First-principles data

Within r2SCAN+rVV10, Zn3PI2Br (Pm) is found to have a magnetic moment of 0.00 μB per atom. Within DFT (r2SCAN), Sr2RhO3 (Immm) is found to have a magnetic moment of 0.00 μB per atom. Within DFT (r2SCAN), LaV3O9 (P21/m) is found to have a magnetic moment of 0.00 μB per atom. Within r2SCANh, MgCdO2 (R-3m) is found to have a magnetic moment of 0.00 μB per atom.